Simulation summary

atomic chlorine overlayer on the ruthenium (0001) surface (lateral cell area: 1.02 nm²) was studied in rev-vdW-DF2, where its work function (8.8 per nm²) equals 5.84 eV, its mean Bader charge per adsorbate (8.8 per nm²) equals -0.40 e, its work function (10.8 per nm²) equals 5.90 eV, its mean Bader charge per adsorbate (10.8 per nm²) equals -0.36 e, its work function (11.8 per nm²) equals 5.87 eV and its mean Bader charge per adsorbate (11.8 per nm²) equals -0.36 e. Within r²SCAN, a self-supporting film (orientation (100), thickness 0.72 nm) of Cu (Fm3̄m) (slab of 4 atomic layers, ordered Cl adlayer (7.8 atoms/nm²) on the top surface) (remark: this method missed its lab check on elements' work functions) is found to have a work function (mean of the top and bottom faces) of 4.91 eV. a MeC(NMe)2 adsorbate layer on Rh(111) (1.01 nm² cell, Me-amd: N,N'-dimethylacetamidinate) was studied in rev-vdW-DF2, where its work function (4.0 per nm²) equals 2.38 eV and its mean Bader charge per adsorbate (4.0 per nm²) equals -0.41 e. Within r²SCAN+rVV10, Nb single atom on freestanding graphene with a V_6 hole (one C6 ring removed) edged by 6 substitutional O atoms (landing site, 66 atoms in the sheet supercell) is found to have a work function (on the atom's side) of 3.26 eV. an adsorption layer of (CH₃)₃CN on the molybdenum/nitrogen-terminated (001) facet of beta-phase Mo₂N (lateral cell area: 1.62 nm²) was studied in rev-vdW-DF2, where its work function (2.5 per nm²) equals 3.24 eV, its mean Bader charge per adsorbate (2.5 per nm²) equals -0.93 e, its work function (3.1 per nm²) equals 3.08 eV, its mean Bader charge per adsorbate (3.1 per nm²) equals -0.87 e, its work function (3.7 per nm²) equals 3.08 eV and its mean Bader charge per adsorbate (3.7 per nm²) equals -0.78 e. Within rev-vdW-DF2, atomic phosphorus overlayer on the molybdenum (110) surface (lateral cell area: 1.12 nm²) is found to have a work function (8.0 per nm²) of 5.62 eV, a mean Bader charge per adsorbate (8.0 per nm²) of -0.48 e, a work function (10.7 per nm²) of 5.48 eV, a mean Bader charge per adsorbate (10.7 per nm²) of -0.40 e, a work function (12.5 per nm²) of 5.36 eV and a mean Bader charge per adsorbate (12.5 per nm²) of -0.36 e. Within rev-vdW-DF2, an adlayer of SiF on Si-terminated CoSi2(111) (1.12 nm² cell) is found to have a work function (8.1 per nm²) of 5.76 eV, a mean Bader charge per adsorbate (8.1 per nm²) of 0.07 e, a work function (9.0 per nm²) of 5.96 eV, a mean Bader charge per adsorbate (9.0 per nm²) of 0.06 e, a work function (9.9 per nm²) of 5.98 eV and a mean Bader charge per adsorbate (9.9 per nm²) of 0.07 e. a pseudomorphic Ag film on Ir(100) (1 monolayer) was studied in r²SCAN+rVV10, where its work function equals 4.50 eV, its shortest distance from the first layer to substrate Ir equals 2.87 Å, its Bader charge per atom of the first layer equals 0.06 e, its magnitude of the top layer's Hirshfeld spin moment per atom equals 0.00 μB and its top layer's d-band centre relative to the Fermi level equals -4.21 eV. A self-supporting film (orientation (111), thickness 0.48 nm) of Nb (Im3̄m) (5-layer slab) was studied in r²SCAN (remark: this method missed its lab check on elements' work functions), where its work function equals 3.59 eV. a hafnium film strained to the in-plane lattice constant of bare TaC(100) (1 monolayer) was studied in r²SCAN+rVV10, where its work function equals 4.07 eV, its shortest distance from the first layer to substrate C equals 2.19 Å, its Bader charge per atom of the first layer equals 0.52 e, its magnitude of the top layer's Hirshfeld spin moment per atom equals 0.74 μB and its top layer's d-band centre relative to the Fermi level equals 1.67 eV. Within r²SCAN+rVV10, a pseudomorphic Os film on Ag(110) (film thickness of 3 monolayers) (remark: two layers have merged into one denser, buckled layer) is found to have a work function of 4.97 eV, a shortest distance from the first layer to substrate Ag of 2.80 Å, a Bader charge per atom of the first layer of 0.00 e, a magnitude of the top layer's Hirshfeld spin moment per atom of 0.00 μB and a top layer's d-band centre relative to the Fermi level of -1.72 eV. a pseudomorphic Zn film on Ag(111) (film thickness of 2 monolayers) was studied in r²SCAN+rVV10, where its work function equals 4.57 eV, its shortest distance from the first layer to substrate Ag equals 2.72 Å, its Bader charge per atom of the first layer equals 0.11 e and its magnitude of the top layer's Hirshfeld spin moment per atom equals 0.00 μB. Within rev-vdW-DF2//r²SCAN+rVV10, initially bare Pt(111), after adsorbing 5.0 O per nm² (0.80 nm² cell) (remark: r2SCAN+rVV10 missed its lab check on level shifts; r2SCAN+rVV10's magnetism here may be an artefact) is found to have a work function of 6.12 eV and a change in work function from the unmodified surface of 0.19 eV. CH₂CHCH₂/RhSi(011) adlayer system with Si termination (MnP-type, b < a < c) (lateral cell area: 1.58 nm²) was studied in rev-vdW-DF2 (remark: lies above a mixture of thinner and denser layers in rev-vdW-DF2), where its work function (6.9 per nm²) equals 4.24 eV and its mean Bader charge per adsorbate (6.9 per nm²) equals -0.50 e. one palladium atom on free-standing graphene with a six-atom hole (one ring) whose 6 rim atoms each carry one fluorine atom (landing site, 72 atoms in the sheet supercell) was studied in r²SCAN+rVV10, where its work function (on the atom's side) equals 3.94 eV. atomic C overlayer on the Si-terminated (112) plane of MoSi₂ with tetragonal crystal structure (lateral cell area: 1.24 nm²) was studied in rev-vdW-DF2 (remark: the surface itself rearranges; may be far too high, as forms that rebuild the surface were set aside), where its work function (7.3 per nm²) equals 4.87 eV, its mean Bader charge per adsorbate (7.3 per nm²) equals -2.10 e, its work function (8.9 per nm²) equals 4.91 eV and its mean Bader charge per adsorbate (8.9 per nm²) equals -2.15 e. A self-supporting film (orientation (110), thickness 1.17 nm) of Ta (Im3̄m) (slab of 5 atomic layers, ordered N adlayer (6.5 atoms/nm²) on the top surface) was studied in PBEsol on rescaled r²SCAN geometries (remark: this method missed its lab check on elements' work functions), where its work function (mean of the top and bottom faces) equals 4.76 eV. Within r²SCAN+rVV10, a pseudomorphic Ni film on Rh(111) (1 monolayer) (remark: the slab's magnetism may be an artefact) is found to have a work function of 4.58 eV, a shortest distance from the first layer to substrate Rh of 2.54 Å, a Bader charge per atom of the first layer of 0.08 e, a magnitude of the top layer's Hirshfeld spin moment per atom of 1.03 μB and a top layer's d-band centre relative to the Fermi level of -1.76 eV. an adlayer of TiCp on Si-terminated C49-TiSi2(021) (axes a < c < b) (lateral cell area: 1.9 nm²) was studied in rev-vdW-DF2 (remark: a forced packing, past saturation; the program warned about an electronic state), where its work function (4.7 per nm²) equals 3.65 eV and its mean Bader charge per adsorbate (4.7 per nm²) equals 0.46 e. Within r²SCAN+rVV10, a pseudomorphic Mo film on W(110) (film thickness of 3 monolayers) is found to have a work function of 4.66 eV, a shortest distance from the first layer to substrate W of 2.73 Å, a Bader charge per atom of the first layer of 0.05 e, a magnitude of the top layer's Hirshfeld spin moment per atom of 0.00 μB and a top layer's d-band centre relative to the Fermi level of -0.17 eV. NO* on Al-terminated γ-TiAl(110) (lateral cell area: 1.37 nm²) was studied in rev-vdW-DF2, where its work function (0.7 per nm²) equals 4.26 eV, its mean Bader charge per adsorbate (0.7 per nm²) equals -2.10 e, its work function (2.9 per nm²) equals 4.30 eV and its mean Bader charge per adsorbate (2.9 per nm²) equals -2.15 e. atomic H adsorbed on Si-terminated IrSi(011) (axes b < a < c) (lateral cell area: 1.57 nm²) was studied in rev-vdW-DF2 (remark: lies above a mixture of thinner and denser layers in rev-vdW-DF2), where its work function (2.5 per nm²) equals 4.99 eV and its mean Bader charge per adsorbate (2.5 per nm²) equals -0.35 e. Within r²SCAN+rVV10, pseudomorphic Mg on TiN(111), with a full layer of O in the places of the next N (3 monolayers) (remark: an idealized termination) is found to have a work function of 3.86 eV, a shortest distance from the first layer to substrate O of 2.14 Å and a magnitude of the top layer's Hirshfeld spin moment per atom of 0.00 μB. A free-standing [111] nanowire (d = 0.44 nm) of AlIr (Pm3̄m) (Al₃Ir₃ per period, 6 atoms in total) was studied in r²SCAN (remark: this method missed its lab check on elements' work functions; magnetic here, unlike the bulk, perhaps spuriously), where its work function equals 4.73 eV.